{"formula": "ordered MgS0.5Se0.5(100) surface", "sg": "Pmmn", "case": "slab thickness = 7.5 Å", "xc": "DFT-LDA", "valence band maximum below the vacuum level [eV]": 5.5}
{"formula": "L21 SnNi2Zr(110) surface", "case": "slab thickness = 6.6 Å", "xc": "DFT (r2SCAN)", "average nearest-neighbor distance ⟨dNN⟩ [angstrom]": 2.641, "film thickness measured between the outermost atomic centers [angstrom]": 4.560, "shortest nearest-neighbor distance [angstrom]": 2.590}
{"formula": "C14N2H6SeS", "sg": "P1", "xc": "PBEsol+D3(BJ)", "remark": "doubtful: it includes the strain energy of another functional's geometry", "energy of mixing ΔE_mix (reference states: C7NH3S and C7NH3Se, both in space group P1) [meV/atom]": 0.295}
{"formula": "Ti4VN4", "sg": "I4/m", "case": "(001) surface, 8.4 Å film", "xc": "hybrid DFT (HSE06)", "E_vac − EF [eV]": 3.0}
{"formula": "CuRh4(10-11) surface", "sg": "R-3m", "case": "slab thickness = 4.6 Å", "xc": "DFT (r2SCAN)", "average nearest-neighbor distance ⟨dNN⟩ [angstrom]": 2.503, "film thickness measured between the outermost atomic centers [angstrom]": 3.968, "shortest nearest-neighbor distance [angstrom]": 2.477}
{"formula": "Sr2Y2O5", "sg": "C2/m", "xc": "hybrid DFT (HSE06)", "calculated bandgap [eV]": 4.7}
{"formula": "Fe6MgGe6(10-11) surface", "sg": "P6/mmm", "case": "slab thickness = 3.8 Å", "xc": "DFT (PBEsol)", "density of states within about 0.2 eV of the Fermi energy [states/eV per atom]": 0.636, "spin polarization around the Fermi energy [%]": -27.29, "maximum spin magnetic moment on a single atom [μ_B]": 2.171}
{"formula": "ZrCo4Au", "sg": "F-43m", "case": "neutral Au vacancy, 24-atom cell", "xc": "DFT (r2SCAN)", "density of states within about 0.4 eV of the Fermi energy [states/eV per atom]": 0.943, "spin polarization around the Fermi energy [%]": -56.10, "maximum spin magnetic moment on a single atom [μ_B]": 1.804}
{"formula": "V2Ti3ZrC6", "sg": "C2/m", "case": "Pb-for-vanadium substitution (Pb_V), substituted fraction x = 1/6", "xc": "DFT-LDA", "density of states within about 0.4 eV of the Fermi energy [states/eV per atom]": 0.335}
{"formula": "Ti4InGeC2", "sg": "P-6m2", "case": "(11-20) surface, 6.2 Å film", "xc": "HISS", "E_vac − EF [eV]": 3.3}
{"formula": "Al4Cu", "sg": "I4/mmm", "case": "neutral O interstitial defect (O_i), 25-site supercell", "xc": "DFT (r2SCAN)", "remark": "doubtful: the k-mesh, or the interpolation on it, may be too coarse", "density of states within about 0.4 eV of the Fermi energy [states/eV per atom]": 0.296}
{"formula": "ZrHf4SSe9", "sg": "P3m1", "case": "neutral vacant Se site (VSe) (site 3 of 9), 45-site supercell", "xc": "rVV10", "calculated largest energy gap near the Fermi level [eV]": 0.247, "calculated E_gap (HOMO-LUMO) [eV]": 0.000}
{"formula": "Fe2Co3", "sg": "R-3m", "case": "(0001) surface, 8.1 Å film", "xc": "hybrid DFT (HSE06)", "calculated bandgap [eV]": 0.0}
{"formula": "ZnHgMg2S4", "sg": "P3m1", "case": "neutral vacant S site (VS) (next to 1 Hg and 3 Zn), 32-site supercell", "xc": "hybrid DFT (HSE06)", "calculated largest energy gap near the Fermi level [eV]": 2.122, "calculated E_gap (HOMO-LUMO) [eV]": 2.122}
{"formula": "Y2Se3S", "sg": "P1", "xc": "SevenNet-0+D3(BJ) (machine-learned potential)", "B0 [GPa]": 62}
{"formula": "IrRbTe2(11-20) surface", "sg": "R-3m", "case": "slab thickness = 10.3 Å", "xc": "hybrid DFT (HSE06)", "calculated bandgap [eV]": 0.7}
{"formula": "Ni2Co2Fe", "sg": "P-1", "xc": "PET-OMat-S (machine-learned potential)", "cell volume per atom [Å3/atom]": 11}
{"formula": "ordered Zr0.5Ti0.5B2(11-20) surface", "sg": "P6/mmm", "case": "slab thickness = 4.6 Å", "xc": "GAM", "remark": "doubtful", "density of states within about 0.2 eV of the Fermi energy [states/eV per atom]": 0.416}
{"formula": "Au2Sb(0001) surface", "sg": "P63/mmc", "case": "slab thickness = 4.3 Å", "xc": "DFT-LDA", "E_vac − EF [eV]": 4.3}
{"formula": "CrTi2CN2", "sg": "Immm", "xc": "DFT (PBEsol)", "cell volume per atom [Å3/atom]": 9}
{"formula": "Zr3Ti3Ta2N2", "sg": "Fmmm", "xc": "hybrid DFT (HSE06)", "remark": "doubtful: the cell and its end members may not have kept one structure", "energy of mixing ΔE_mix (reference states: Ti3TaN and Zr3TaN, both in space group Pm-3m) [meV/atom]": 27.86}
{"formula": "PbSrBa2Se4", "sg": "P2/m", "case": "neutral vacant Se site (VSe) (next to 3 Ba, 2 Pb and 1 Sr), 32-atom supercell, elemental reference states", "xc": "DFT (PBEsol)", "formation energy E_f [eV]": 3.6}
{"formula": "Ti8Si2CN3", "sg": "Cm", "xc": "DFT (r2SCAN)", "formation energy per atom [eV atom⁻¹]": -1.3}
{"formula": "Ga4Mo7TaC4", "sg": "Aem2", "case": "long dopant–dopant distance", "xc": "r²SCAN+SOC", "remark": "doubtful: it includes the strain energy of another functional's geometry", "energy change ΔE on forming the pair from isolated defects [eV]": 0.012}